Computed values

Formula	Case	Functional	Remark	O 1s BE shift vs. defect-free bulk in the initial-state approximation (single atom 3.0 Å from the defect centre, higher-valued of 2 environments at this distance) [eV]	O 1s binding energy shift relative to defect-free bulk in the initial-state approximation (single atom 3.2 Å from the defect centre) [eV]	O 1s binding energy shift relative to defect-free bulk in the initial-state approximation (single atom 3.6 Å from the defect centre) [eV]	O 1s binding energy shift relative to defect-free bulk in the initial-state approximation (single atom 3.8 Å from the defect centre) [eV]	O 1s binding energy shift relative to defect-free bulk in the initial-state approximation (single atom 4.0 Å from the defect centre) [eV]	O 1s binding energy shift relative to defect-free bulk in the initial-state approximation (single atom 4.1 Å from the defect centre) [eV]
monoclinic HfO2	complex of a Sn substitutional on Hf and a Zr substitutional on Hf, net charge 0 e	r²SCAN	such values missed their lab check	0.01	0.08	0.22	0.02	0.13	0.01